r2SCAN+rVV10 run on Pb₆LaO₇Br (space group Cmcm, orthorhombic) finished: average Bader volume of Pb = 25.9 Å3, average Bader volume of La = 18.2 Å3, average Bader volume of O = 14.6 Å3, average Bader volume of Br = 36.9 Å3
r2SCAN meta-GGA run on IrTa(PO4)3 (space group P1) finished: average Bader volume of Ir = 12.0 Å3, average Bader volume of Ta = 8.9 Å3, average Bader volume of P = 2.8 Å3, average Bader volume of O = 15.7 Å3